Computed values

Compound; System; Functional; Remark; Log10 of the uptake rate on TiN(100) over that on SiO2 (250 °C)
bare TiN(100) against amorphous SiO2 terminated by 4.1 OH per nm²; "initial uptake of MoOF4 after the inhibitor (dimethylamino)trimethylsilane (100 Pa; a layer with a one-molecule gap in each cell wherever it stays), 10 Pa precursor partial pressure"; transition-state theory on r2SCAN+rVV10 (no better than guessing on published processes); "this method missed its lab check on sticking probabilities; first steps on ideal surfaces, not a film's selectivity; one patch of a glass that a learned potential made; the slab has a lower form; this approach missed its lab check on selectivity"; 5.7